Simulation summary

zinc-doped GaSb (F-43m) with a dopant concentration of 5.5×10²⁰ atoms/cm³ (3.12% of the gallium replaced), periodically arranged neutral impurities, cell dimensions from r2SCAN+rVV10 for the undoped crystal, no spin-orbit interaction by r2SCAN (remark: the same calculation in HSE06 missed its lab check) => rise of the absorption edge (undoped host with as many holes in rigid bands) 0.487 eV, optical effective mass (undoped host with as many holes in rigid bands) 0.320 m_e, unscreened plasma energy (undoped host with as many holes in rigid bands) 1.54 eV
antiferrodistortive SrTiO3, Al–Nb complex (AlTi–NbTi), charge 0, atom: O with 1 Al at 1.92 Å, 1 Nb at 1.96 Å and 4 Sr at 2.74 to 2.82 Å, 1.9 Å from the defect by r2SCAN ΔSCF (remark: such values missed their lab check) => core-level O 1s binding-energy shift (relative to the same site in the perfect crystal) 0.32 eV, core-level O 1s binding-energy shift (relative to the mean over O's sites in the perfect crystal) 0.32 eV, initial-state part of the O 1s shift (relative to the same site in the perfect crystal) 0.06 eV, final-state (screening) part of the O 1s shift (relative to the same site in the perfect crystal) 0.26 eV
rutile MgF2 (P42/mnm), C on Mg's site by r2SCAN with HSE06 band edges => zero phonon line (electron capture at charge +1) 4.96 eV, relaxation energy (electron capture at charge +1) 2.92 eV, mean phonon energy (electron capture at charge +1) 84 meV, classical barrier to nonradiative capture (electron capture at charge +1) 0.36 eV, emission width at 300 K (electron capture at charge +1) 1.21 eV
MoN (Pnma), Mg diffusion via vacancies, replacing molybdenum, paired with a molybdenum vacancy, with b < c < a by PBEsol on r2SCAN geometries (remark: not checked against measurements; the perfect host can distort, which makes this less sure; a structure wasn't relaxed in its final electronic state) => solute-vacancy binding energy (positive if they attract) 0.29 eV
MgZnO2 (Pmc21), interstitial F, an ordered alloy, in the growth that favours it most, with chemical potentials relative to the elements of -3.34 eV for F by r2SCAN with HSE06 band edges (remark: a lower state may be missing; the guest may have taken a host atom's site; the host itself is unstable; the chemical potentials are unsure; not checked against measurements) => formation energy with Fermi level at valence band top (charge +1) 1.36 eV
rutile (TiO2), Ir substituting for Ti (IrTi), total magnetization (μB): 2 for q = +1, 1 for q = 0 by HISS (remark: depends on the cell's size; the host also self-traps holes; such values missed their lab check) => emission width at 0 K (hole capture at charge 0) 0.56 eV
baddeleyite (ZrO2), As substituting for Zr (AsZr), total magnetization (μB): 1 for q = 0, 0 for q = -1 by r2SCAN (remark: one charge is never the lowest (negative U); the host also self-traps holes; such energies were too low in their lab check) => vertical emission energy if radiative (hole capture at charge -1) 0.37 eV, vertical photoionization energy (hole release from charge 0) 2.27 eV
an N vacancy near the interface of Si2N2O on Si(001), 4.3 Å into the amorphous Si2N2O from interface 1, at a site bonded to 3 Si by r2SCAN (remark: one site in one model; shallow levels aren't counted) => stable charge across the gap of Si 0.00 e